With DFT (PBEsol), we obtain for a (010)-oriented slab of CoNiSi₂ (approximately 12 Å thick, indexed in the unit cell of the ordered structure) an electronic density of states near the Fermi level (within about 0.2 eV) of 0.489 states/eV per atom. With Stillinger-Weber (force field), we obtain for Cd4ZnS2Se3 (Imm2) a VRH shear modulus G of 34.82 GPa and a VRH-averaged elastic modulus E of 87.65 GPa. With DFT (PBEsol), we obtain for the (112̄0) face of ZrV₂CN₂ (P3m1, No. 156) (7.6 Å thick film) an average distance from each atom to its closest neighbor of 1.958 Å, an extent of the slab's atomic coordinates along the surface normal of 6.284 Å and a shortest interatomic contact of 1.757 Å. Calculations on PtPdTe₂Se₂ (P3m1, No. 156) with DFT (PBEsol) yield an electronic density of states near the Fermi level (within about 0.4 eV) of 0.383 states/eV per atom. Calculations on a neutral N interstitial (Nᵢ) in L12 Fe₃Ge (supercell of 32 atoms) with DFT (PBEsol) yield an electronic density of states near the Fermi level (within about 0.4 eV) of 0.994 states/eV per atom, a spin polarization around the Fermi energy of -45.63 %, a net μ_spin per cell of 44.16 μB and a largest on-site spin moment of 2.146 μB. With PBE+D3(BJ), we obtain for a sheet of HfSnSe4 (P2/m) (2 layers) a work function φ of 5.8 eV. With DFT (PBE), we obtain for BaPd₂As₂ (P2/m, No. 10) an electronic density of states near the Fermi level (within about 0.4 eV) of 0.455 states/eV per atom. Calculations on ordered Al₀.₂₅Ga₀.₇₅N (Cm, No. 8) with PET-MAD-S 1.6 (machine-learned potential) yield an atomic volume of 11 Å³ per atom. Calculations on AlBSbP (I2₁2₁2₁, No. 24) with PBE+D2 (remark: doubtful: it includes the strain energy of another functional's geometry) yield an AlBSb₂–AlBP₂ mixing energy (P4̄m2 endmembers as reference) of 23.20 meV atom⁻¹. With DFT (PBEsol), we obtain for the (100) surface of TaWSi4 (C2/m) (16.0 Å film) an average distance from each atom to its closest neighbor of 2.589 Å, an extent of the slab's atomic coordinates along the surface normal of 14.39 Å and a shortest interatomic contact of 2.537 Å. With HSE06 hybrid DFT, we obtain for a nanosheet of Sb₂Se₂Te (R3̄m, No. 166) (1 ML) a computed direct band gap of 1.354 eV. With DFT (PBE), we obtain for a neutral Si vacancy (site 2 of 2) in TaSiC2 (P3m1) (under +1.5% of biaxial strain in the (0001) plane (on the ordered crystal's own axes), 32-atom cell) an avg. 1NN radial relaxation around the defect (+ outward, − inward) of 0.335 Å and a maximum atomic displacement in the host lattice of 0.459 Å. Calculations on the (0001) face of ilmenite NiTiO₃ (9.2 Å thick film) with r2SCAN meta-GGA yield an ionization potential (IP) of 5.5 eV. With DFT (PBEsol), we obtain for the (100) surface of YSc2InN4 (I-4m2) (9.3 Å film) an electron affinity (EA) of 2.8 eV. With DFT (PBE), we obtain for neutral Si on the Sn site (Si_Sn) in ordered Sn₀.₂₅Si₀.₇₅ (P4̄m2, No. 115) (32-atom supercell, Si-rich conditions) a formation energy E_f of 0.2 eV. With DFT (PBEsol), we obtain for the (112̄0) face of GaAl₂P₃ (P3m1, No. 156) (3.9 Å thick film) an electron affinity (EA) of 3.9 eV. With DFT (PBEsol), we obtain for ordered LiAl₀.₅Ga₀.₅O₂ (Pc, No. 7) (remark: doubtful) an orientationally averaged effective hole mass (harmonic average) of 1.261 mₑ. With PET-OMAD-S (machine-learned potential), we obtain for Ta₄Nb₂N₃ (C2/m, No. 12) an E_form of -1.1 eV/atom. With DFT-LDA, we obtain for ordered Sc₀.₅In₀.₅N (P4/mmm, No. 123) an orientationally averaged effective hole mass (harmonic average) of 0.507 mₑ, a VRH shear modulus G of 127.6 GPa, a VRH-averaged elastic modulus E of 318.1 GPa, an elastic tensor component C11 of 405.8 GPa and an elastic tensor component C12 of 96.32 GPa. With DFT (PBEsol), we obtain for a (110)-oriented slab of InAs (slab thickness of about 11 Å) a unit cell dimension a of 4.312 Å, a b lattice parameter of 6.098 Å, an average distance from each atom to its closest neighbor of 2.625 Å and a vertical height h between the lowest and highest atoms of 9.108 Å. Calculations on MnS (R3̄m, No. 166) with DFT (PBE) yield a unit cell dimension a of 3.642 Å and a c-axis length of 8.819 Å. With PET-MAD-S 1.6 (machine-learned potential), we obtain for Nb₂W₂Mo (C2/m, No. 12) a lowest optical-branch frequency at the BZ center (negative for an imaginary mode) of 119.6 cm⁻¹. With DFT (PBEsol), we obtain for F on the O site (F_O) in corundum V₂O₃ (1/24 substitution) a substitution energy E_sub of 0.9 eV. Calculations on F on the O site (F_O) in a sheet of CaH₂O₂ (with 12.5% fluorine) with HSE06@PBE yield a computed maximum bandgap in the neighbourhood of the Fermi energy of 5.543 eV, a computed E_gap (HOMO-LUMO) of 5.543 eV, a net μ_spin per cell of 1 μB and a largest on-site spin moment of 0.262 μB. With DFT (PBEsol), we obtain for I on the Te site (I_Te) in a sheet of BiSbSe₂Te (with 25% iodine) (remark: doubtful: the moment doesn't fit the electron count, so bands are partly filled on this k-mesh) a net μ_spin per cell of 0.552 μB and a largest on-site spin moment of 0.033 μB. With rev-vdW-DF2, we obtain for the (112̄0) face of Al₂CS (R3̄m, No. 166) (8.0 Å thick film) (remark: doubtful) a work function φ of 4.8 eV. Calculations on the (001) face of NiAl₅ (P2/m, No. 10) (6.5 Å thick film) with r²SCAN+rVV10 (remark: doubtful) yield an electronic density of states near the Fermi level (within about 0.2 eV) of 0.457 states/eV per atom. With DFT (PBE), we obtain for CdNiS₂ (P3m1, No. 156) (remark: doubtful: the average over energy may be far from the value at the Fermi level itself, and can even change the other way) an electronic density of states near the Fermi level (within about 0.4 eV) of 0.685 states/eV per atom and a spin polarization around the Fermi energy of -32.57 %. With r2SCAN meta-GGA, we obtain for Ag₂SbPS₆ (Cm, No. 8) an orientationally averaged effective hole mass (harmonic average) of 1.761 mₑ. With DFT (PBEsol), we obtain for B₂Nb₂SO₇ (Cm, No. 8) a ρ_calc of 4.865 g/cm3, an average distance from each atom to its closest neighbor of 1.599 Å, a unit cell dimension a of 8.623 Å, a b lattice parameter of 6.259 Å, a c-axis length of 5.602 Å and a conventional-cell β of 127.5 deg. Calculations on a neutral Na-on-As antisite in NaZnAs (P4/nmm) (under +2.25% of biaxial strain in the (001) plane, 24-atom cell, from the pure elements) with PET-OMat-S (machine-learned potential) yield a formation energy E_f of 2.7 eV. Calculations on a nanosheet of NbSeTe (P3̄m1, No. 164) (5L) with PBE+rVV10L yield an electronic density of states near the Fermi level (within about 0.2 eV) of 1.003 states/eV per atom.